Computed values

Q: What does PBE0-D4//rev-vdW-DF2 give for solid Ga(C3H9Sb)Cl3 (C3H9Sb has SMILES [CH3][Sb]([CH3])[CH3]) (molecular solid, orthorhombic Pnma, 4 formula units per unit cell) (remark: the same calculation in rev-vdW-DF2 missed its lab check on differences between like compounds; melting and decomposition are ignored; this method overstates metal-organics' vapor pressures, on average over tenfold; a very soft mode may overstate the entropy and pressure)?
A: The base-10 logarithm of the vapor pressure in Pa at 25 °C is -5.0, the base-10 logarithm of the vapor pressure in Pa at 100 °C is -0.6, the base-10 logarithm of the vapor pressure in Pa at 150 °C is 1.4, the base-10 logarithm of the vapor pressure in Pa at 200 °C is 3.0 and the T_sub at a vapor pressure of 1 Torr is 444 K.

Q: What does HSE06 ΔSCF on r2SCAN geometries give for an O atom (neighbours Zn at 1.82 Å (which has 3 O), Zn at 1.86 Å (4 O), Zn at 1.97 Å (4 O); 3.28 Å from the defect) at an O vacancy (charge 0; the missing O was bonded to 2 Ga and 2 Zn; nearest metals Ga at 1.4 Å, Ga at 1.6 Å, Zn at 2.3 Å, Zn at 2.8 Å and Zn at 2.9 Å) in amorphous ternary oxide containing gallium and zinc in a mole ratio of 1 to 1 (remark: not checked against measurements; a learned potential made the glass)?
A: The O 1s chemical shift in binding energy, referenced to the average of all O sites in the defect-free film is -1.04 eV.

Task: estimate the ωB97X-D3(BJ) result for gaseous GeH3(NH2)⁺ (doublet, cation of: aminogermane).
Answer: Hirshfeld atomic charge of Ge 0.52 e, charge from Hirshfeld population analysis on each terminal H bound to the central Ge 0.01 e, Hirshfeld charge on the NH2 ligand 0.46 e, spin population (Hirshfeld) of the germanium atom 0.04, lowest Hirshfeld spin population among terminal H ligands on the Ge center 0.01 and highest net Hirshfeld spin carried by any one H atom bonded only to the central Ge 0.04

Q: What does GGA-PBEsol give for the band of the Si-H stretch of SiH bonded to two Ge and Si (one mode per cell) at the reacting site after the step SiH2Cl2(g) → SiHCl2* + H* (at the two atoms of one dimer (bare Si and bare Si)) on clean Si0.5Ge0.5(001)-2×1 (2.5 nm² cell) (remark: not checked against measurements; the product may have lower forms)?
A: The infrared intensity I_⊥ (per cell, field perpendicular to the surface plane) is 9.4 km/mol.

Q: What does HISS give for H_i in the interfacial region of HfO2 on Si(001) (3.7 Å into Si, measured from interface 1, the upper (001) Si face in contact with HfO2, 2 Si bonds (q = +1), 1 Si bonds (q = -1)) (remark: one site in one model; its depth differs with its charge; the same calculation in HSE06 missed its lab check)?
A: The effective correlation energy U_eff at charge state 0 is 0.06 eV.

Q: What does r2SCAN+rVV10 give for one HF molecule in vitreous SiO2 (energetically preferred site in one glass model, centered 2.57 Å from the nearest atom of the unperturbed network, closest approach H–O at 1.66 Å, guest at rest) (remark: a learned potential made the glass)?
A: The guest harm. vib. freq. (highest, glass fixed) is 3550 cm⁻¹, the 2nd highest harmonic frequency of the guest (host atoms fixed) is 760 cm⁻¹, the 3rd highest harmonic frequency from the guest-only partial Hessian is 620 cm⁻¹, the guest harm. vib. freq. (4th highest, glass fixed) is 200 cm⁻¹, the guest harm. vib. freq. (5th highest, glass fixed) is 100 cm⁻¹ and the guest harm. vib. freq. (6th highest, glass fixed) is 60 cm⁻¹.

Q: What does PBEsol ΔSCF on r2SCAN+rVV10 geometries give for a surface O atom (bonded to Zr, and to Zr of the adsorbate; accepting an H bond from O; 0.3 Å above the adsorbate-free surface's top heavy atom) beside the adsorbed product of the step O-Zr(C5H5)(NMe2)2* + H2O → O-Zr(C5H5)(NMe2)(OH)* + HNMe2 (earlier: ZrCp(NMe2)3 binds at O-H and loses NMe2 as HNMe2) on hydroxylated (-111) face of monoclinic-phase ZrO2 bearing 4.5 bridging OH groups per square nanometer (surface coverage 0.75 nm⁻²) (remark: its lab check passed, but had no case like this; the product may have lower forms)?
A: The O 1s binding energy (referenced to the vacuum level of the adsorbate-free surface, calibrated to one measured line) is 534.49 eV and the O 1s BE shift from the substrate signal is -0.34 eV.

Q: What does PBEsol on HSE06 geometries give for the O-N pair (O_i–N_C) in 4H-silicon carbide (4H polytype, charge 0, spin 1/2, on the quasi-cubic site of C, about Cs symmetry, nucleus: C with 4 Si at 1.88 to 1.91 Å, 3.51 Å from the atom with the most spin, mean of 2 alike) (remark: this charge is never the stable one)?
A: The isotropic HFCC for ¹³C is 22.4 MHz, the ¹³C anisotropic hyperfine parameter b (A∥ = a + 2b) is 0.22 MHz and the atomic spin population (Voronoi partitioning) is 0.005 electrons.

Task: estimate the PBE0-D3(BJ) result for the gas-phase reaction Al(iPr-amd)Cl2 → AlHCl2 + CH3CH(CH3)NC(CH3)NC(CH3)CH3 (iPr-amd: N,N'-diisopropylacetamidinate) (remark: the same calculation in ωB97M-V missed its lab check on main-group barriers; the saddle lies below the separated products; a bond opens before this saddle, over an unknown barrier).
Answer: activation enthalpy of an individual reaction step at 298 K 179.5 kJ/mol and activation entropy at 298 K and 1 bar (one step) -19 J/(mol K)

Task: estimate the r²SCAN result for an interstitial N2 molecule in amorphous In-Ga-Zn oxide (In:Ga:Zn = 3:2:1) (at a site beside a void where it rests at charge 0 as an N2 molecule, with N bonded to no metal, and N bonded to no metal, Fermi level at the conduction band minimum, against N2 gas) (remark: a learned potential made the glass; not checked against measurements; without dispersion; one site in one model).
Answer: formation energy in charge state 0 1.69 eV

Task: estimate the harmonic transition-state theory on r2SCAN+rVV10//rev-vdW-DF2 result for the Ta(CH3)3Cl2* + Al(CH3)2Cl* → Ta(CH3)3Cl* + Al(CH3)2Cl2* step on the (110) surface of Al3Ta with Al termination (remark: the same calculation in rev-vdW-DF2 missed its lab check on barriers; an adsorbed state has a lower form, perhaps behind a barrier; only an estimate, as no saddle converged; further bonds break past the saddle).
Answer: log10 of the site-normalized forward rate constant in s⁻¹ at unit coverages, 200 °C 1.9, log10 of the site-normalized forward rate constant in s⁻¹ at unit coverages, 300 °C 3.9 and log10 of the site-normalized forward rate constant in s⁻¹ at unit coverages, 400 °C 5.2

Q: What does DD-PBE0 on r2SCAN geometries give for interstitial Ge in amorphous Al2O3 (Fermi energy at midgap) (remark: not checked against measurements; a learned potential made the glass)?
A: The most stable charge state is 2 e.

Task: estimate the r2SCAN + Boltzmann transport with a constant mean free path result for base-centered orthorhombic (BCO) nickel titanium (DFT-r2SCAN optimised structure, a_0 < c_0 < b_0) (remark: this method missed its lab check; the bands' parts of the mean Hall coefficient nearly cancel, so unequal scattering could change even its sign).
Answer: apparent carrier concentration from the magnitude of the mean Hall coefficient at 295 K 3.59 ×10²² cm⁻³ and Hall mobility μ_H at 295 K per nanometer of mean free path 0.844 cm²/(V s)

Q: What does r²SCAN give for orthorhombic Pca2_1 Hf0.5Zr0.5O2 with Al and Ga on 3.12% and 3.12% of the cation sites and compensating V_O on 1.56% of the O sites (zero pressure, single Hf15Zr15AlGaO63 SQS realization, uniform (no nucleation or domain walls) switching through the tetragonal phase) (remark: the same calculation in r2SCAN+rVV10 missed its lab check; the tetragonal structure is distorted; real films switch at far lower fields)?
A: The homogeneous-switching coercive field from the path's steepest slope, forward is 8.5 MV/cm and the ideal coercive field from the steepest point of the switching energy profile, backward is 5.5 MV/cm.

Task: estimate the r2SCAN+rVV10 result for m-phase Hf0.5Zr0.5O2 with P21/c symmetry (on a (001) polar-phase template at 0% epitaxial strain, in its own energetically favored orientation, one Hf16Zr16O64 quasirandom configuration).
Answer: mean Born charge of hafnium 5.18 e, mean Born charge of zirconium 5.26 e and mean Born charge of oxygen -2.61 e

Task: estimate the rev-vdW-DF2 result for Al-terminated RuAl(100) with subsurface interstitial N (5.6 N/nm² adlayer (4 per cell), weakest-bound atom placed in its most stable position 2.15 to 4.3 Å beneath the surface, all others adsorbed).
Answer: N height above the topmost atoms of the clean surface -4.23 Å, nearest-neighbor N–Al distance 1.84 Å, nearest-neighbor N–Ru distance 2.10 Å, distance from N to its nearest N neighbor in the adlayer 5.55 Å and Bader charge on N -1.63 e

Task: estimate the r²SCAN result for the coherent twin boundary on (111) in gallium(III) phosphide (GaP) (No. 216) (rotational twin, ε_zz = +3% (z normal to the twin plane), with the work term at that fixed stress included).
Answer: excess volume per unit fault area, ΔV/A 0.011 Å and potential energy offset for electrons across the fault, cation-face side minus anion-face side -0.003 eV

Task: estimate the r2SCAN-D4//ωB97X-D3(BJ) result for gaseous TiEt (name: ethyltitanium) (remark: the doublet is spin-contaminated, so the true gap may differ much).
Answer: electronic energy difference E(doublet) − E(quartet) 0.46 eV

Task: estimate the r²SCAN result for an O atom (bonded to 2 Ga and 2 Zn; 3.00 Å from the defect) at an O vacancy holding one H (charge +1; as H on metal; the missing O was bonded to 1 In and 2 Zn; nearest metals Zn at 1.9 Å, In at 2.1 Å, Zn at 2.4 Å, Zn at 3.0 Å and Zn at 3.0 Å) in amorphous oxide with a metal composition of In:Ga:Zn = 1:3:6 (remark: not checked against measurements; a learned potential made the glass; without the cell's charged background, about 0.2 eV higher per unit of positive charge; with the core hole its sign may differ).
Answer: O 1s XPS binding energy shift (initial-state approximation) referenced to the mean of all O sites in the defect-free film 0.67 eV and initial-state chemical shift of the O 1s XPS binding energy from the same atom's defect-free value 0.14 eV

Q: What does HSE06 on r2SCAN geometries give for an O atom (bonded to 4 In; 3.29 Å from the defect) at an O vacancy holding one H (charge +1; as H on metal; the missing O was bonded to 3 In; nearest metals In at 2.1 Å, In at 2.3 Å, In at 3.1 Å, In at 3.7 Å and In at 3.9 Å) in amorphous-phase In2O3 (remark: such values missed their lab check; a learned potential made the glass; includes a lasting rearrangement of the glass)?
A: The electric quadrupole coupling constant C_Q of the O-17 nucleus is -2.61 MHz.

Task: estimate the transition-state theory on RPBE result for a single Ru adatom at a square-microfacet (A-type) step on the Ni(111) surface (remark: the same calculation in r2SCAN+rVV10 missed its lab check on barriers).
Answer: k_hop,down per path (T = 25 °C) 3.7 s⁻¹, k_hop,down per path (T = 100 °C) 800 s⁻¹, k_hop,down per path (T = 250 °C) 370000 s⁻¹ and k_hop,down per path (T = 400 °C) 1.1e+07 s⁻¹

Task: estimate the RPBE//rev-vdW-DF2 result for the reaction Rh(cyclo[CH2CHCHCHCHCH])(MeCp)* → Rh(MeCp)* + cyclo[CH2CHCHCHCHCH]* on Rh(111) (remark: this method puts whole depositions too far uphill).
Answer: reaction energy E_rxn, non-interacting separate adsorbates -1.20 eV

Q: What does harmonic transition-state theory on rev-vdW-DF2 give for CCHCHC_ads → CHCHC_ads + C_ads on TiSi2(131) (C54 structure, Si/Ti termination, a < b < c) (remark: this method missed its lab check on barriers; the surface itself rearranges; the saddle has no imaginary mode on a rigid slab; the barrier may be too low, as DFT didn't follow the whole path)?
A: The log10 of the reverse rate coefficient in s⁻¹ per surface site at 300 °C, for unit coverages of the reacting species is 3.2.

Q: What does r²SCAN give for an In atom (bonded to 5 O; 3.19 Å from the defect) at an O vacancy (charge +2; the missing O was bonded to 2 In and 1 Ga; nearest metals In at 2.1 Å, In at 2.2 Å, Ga at 2.2 Å, In at 3.2 Å and In at 3.9 Å) in amorphous oxide with a metal composition of In:Ga:Zn = 4:1:1 (remark: such values missed their lab check, which had only other elements; a learned potential made the glass)?
A: The ¹¹⁵In quadrupolar coupling constant C_Q is 185 MHz and the electric field gradient asymmetry parameter is 0.79.